[DFT-PBEsol] LaH3 [Fm-3m], (110) surface, 9.7 Å film: ionization potential = 2.31 eV